Calculated properties

| Formula | System | Functional | Remark | Result |
|---|---|---|---|---|
| aqueous-phase Ge–H bond breaking by the OH⁻ ion in GeH(GeH3)2-H (a molecular model of germanium) | plus 3 explicit H2O, etchant conc. 1 M, proceeding directly with no adduct on a path other than the lowest found | PBE0-D3(BJ)/SMD//B3LYP-D4 | this method missed its lab check; ωB97M-V's barriers for Ge and SiGe are far above those from measured etch rates | Gibbs free energy barrier at 25 °C (largest rise from the reactants or any preceding minimum) 130.8 kJ/mol |
| unsupported (110) nanosheet of 16 cation layers taken from cubic rock-salt ZnO (Fm-3m) | unpassivated | r2SCAN+rVV10 | not checked against measurements | average Bader charge on the cations of cation plane 7, counting inwards from the surface (mean of the two sides) 1.32 e; average Bader charge on the cations of cation plane 8, counting inwards from the surface (mean of the two sides) 1.32 e |
| gaseous TeMe(tBu) | - | PBE0-D3(BJ) | - | shortest Te-C bond in the coordination sphere of the central atom 2.136 Å; longest tellurium-carbon distance from centre to ligand 2.185 Å; intrinsic atomic orbital (IAO) charge of the central Te atom 0.23 e; central-atom Te charge from Bader charge analysis 0.37 e |
| m-HfO2 | ruthenium substituting for hafnium (Ru(Hf)), net spin moment: 2 μB for charge 0, 1 μB for charge -1 | DD-r2SCAN | the host also self-traps holes; from an extrapolated curve; such barriers missed their lab check, and real ones can be far lower | ΔEb for hole capture, q = -1 (classical, from potential energy curves along the configuration coordinate) 1.57 eV |
| amorphous La2O3 on an amorphous SiO2 substrate | O atom (bonded to 1 Si at 1.57 Å and 1 La at 2.34 Å with an angle of 120°; 1.3 Å into the amorphous SiO2 from the interface) in a stack | HSE06 | one small model of the interface | IAO partial charge on O in the ground state -0.90 e |
| pair of neutral O and Fe atoms in vacuum | lowest state found, impact parameter b = 0, vs. Ecm | scalar-relativistic ωB97M-V | not checked against measurements | apsis of the collision at 1 eV 1.247 Å; apsis of the collision at 3 eV 1.202 Å; apsis of the collision at 10 eV 1.093 Å; apsis of the collision at 30 eV 0.927 Å; apsis of the collision at 100 eV 0.720 Å; apsis of the collision at 300 eV 0.548 Å |
| (101)-oriented α-cristobalite SiO2 with 4.9 single surface silanol groups per square nanometer | etch step (*O)3Si(CH3) + HF(g) + H2O(g) → (*O)2SiF(CH3) + *OH + H2O(g) (HF breaking the Si-O back bond, with H2O as the proton's relay), 1.63 nm² surface cell | HSE06-D3(BJ)//r2SCAN+rVV10 with a ωB97M-V cluster correction | r2SCAN+rVV10 missed its lab check on barriers; a better way to the gas may need less | largest forward energy span between any two states of the reaction profile, including desorption 1.92 eV |
| the gas-phase dissociative electron attachment e⁻ + SbH2(NH2) → SbH(NH2) + H⁻ | - | r2SCAN-D4//ωB97X-D3(BJ) | not checked against measurements | 0 K thermochemical limit for the reaction 1.92 eV |
| amorphous InGaZnO4 (a-InGaZnO4) | H atom (neighbours Ga at 1.66 Å (which has 3 O), Zn at 1.96 Å (2 O), Zn at 2.04 Å (4 O); nearest O at 2.66 and 2.67 Å) at an O vacancy holding one H (charge 0; as H on metal; the missing O was bonded to 1 Ga and 2 Zn; nearest metals Zn at 1.9 Å, Ga at 1.9 Å, Zn at 2.2 Å, Ga at 2.8 Å and Zn at 2.9 Å) | LAK on r2SCAN geometries | not checked against measurements; a learned potential made the glass; the structure isn't a minimum in HSE06; this form is never the stable one in HSE06 | one-third of the trace of the ¹H hyperfine tensor 49.1 MHz; ¹H hyperfine interaction along the principal axis of weakest coupling 43.0 MHz; principal hyperfine parameter Aii of ¹H (second largest in magnitude) 43.8 MHz; largest-magnitude principal value of the ¹H hyperfine tensor 60.6 MHz |
| gaseous Ru(dmbd)⁻ | doublet, anion of: (2,3-dimethylbutadiene)ruthenium | r2SCAN-D4//ωB97X-D3(BJ) | - | relative electronic energy of the quartet state (doublet = 0) 0.28 eV |
| H2O on amorphous Si2N2O with 1.7 NH2/nm², 3.4 OH/nm² and 3.4 NH/nm² | molecularly adsorbed at 0.85 per nm² | r2SCAN+rVV10 | one small patch, and a learned potential made the glass; the surface is metastable, as it has a lower form | Bader charge on the adsorbate (net, positive for electron loss) 0.01 e; shift in the local vacuum level above the surface upon adsorption 0.25 eV |
| BPSG (Si28B6P4O75 model, Si:B:P = 14:3:2) | reaction B-O + H2O → B-OH + H-O of one molecule with one B-O bond, at a representative 1.38 Å B–O bond, attacked B coordinated by 3 O, leaving O by 1 B and 1 P, B–O–P angle 142° | transition-state theory on r2SCAN+rVV10 | not checked against measurements; the glass is a bond-switching model; no tunnelling or back reaction | log10 of the attempt frequency in s⁻¹ at 25 °C, including the zero-point energy factor 13.1; log10 of the reaction rate constant k in s⁻¹ at 400 °C, starting from the molecular precursor state beside the bond 2.1; log10(r/s⁻¹) for the per-bond rate r at 400 °C and an equilibrium gas pressure of 1 bar -1.6; log10 of the attempt frequency in s⁻¹ at 400 °C, including the zero-point energy factor 12.2; log10 of the reaction rate constant k in s⁻¹ at 900 °C, starting from the molecular precursor state beside the bond 6.1; log10(r/s⁻¹) for the per-bond rate r at 900 °C and an equilibrium gas pressure of 1 bar 1.2 |